{"compound": "VSnSe4", "space_group": "P-3m1, no. 164", "system": "(0001) plane strained biaxially by +2.25%, remaining dimensions unchanged", "method": "PBE+D3(BJ)", "mean nearest-neighbour distance [angstrom]": 2.634, "minimum first-shell distance around V [angstrom]": 2.565, "largest V–ligand distance in the first coordination shell [angstrom]": 2.565}
{"compound": "LiSb", "space_group": "P4/mmm, no. 123", "method": "vdW-DF", "Debye temperature derived from elastic moduli [K]": 182.9}
{"compound": "Se2MoO9", "space_group": "Cmmm, no. 65", "system": "under 9 GPa pressure", "method": "PBEsol", "DOS within ~0.4 eV of EF [states/eV per atom]": 0.181}
{"compound": "InScAl2O6", "space_group": "P21/c, no. 14", "system": "-1% biaxial strain parallel to (001)", "method": "r2SCAN", "E_strained − E_unstrained [meV atom⁻¹]": 2.060, "half-trace of the in-plane stress tensor (compression negative) [GPa]": -3.091}
{"compound": "baddeleyite-type TiO2", "system": "+3% biaxial strain parallel to (100)", "method": "PBEsol", "E_strained − E_unstrained [meV atom⁻¹]": 18.51}
{"compound": "Sr2InVO5", "space_group": "Ima2, no. 46", "method": "PBE+U", "magnetic moment [Bohr magnetons per atom]": 0.22}
{"compound": "NbN", "space_group": "I41md, no. 109", "method": "PET-OMAD-S+D3(BJ) (machine-learned potential)", "lowest zone-centre optic mode frequency (negative when imaginary) [cm⁻¹]": 194.6}
{"compound": "Mg3ZnO4", "space_group": "Pm-3m", "system": "+1% biaxial strain in the (001) plane", "method": "PET-OMat-S (machine-learned potential)", "E_strained − E_unstrained [meV atom⁻¹]": 1.598, "half-trace of the in-plane stress tensor (compression negative) [GPa]": 2.541}
{"compound": "GaAlN2", "space_group": "F-43m, no. 216", "method": "PBEsol", "volume per atom [Å^3/atom]": 10.9}
{"compound": "Mg4SiGe", "space_group": "R-3m", "system": "+1.6% biaxial strain in the (0001) plane", "method": "PET-MAD-S 1.6 (machine-learned potential)", "lowest zone-centre optic mode frequency (negative when imaginary) [cm⁻¹]": 109.7}
{"compound": "CdCl2", "system": "two-dimensional crystal", "method": "HSE06", "theoretical energy band gap [eV]": 5.29}
{"compound": "Ba2PbSnO6", "space_group": "P4/mmm, no. 123", "method": "SevenNet-l3i5 (machine-learned potential)", "volume per atom [Å^3/atom]": 15.7}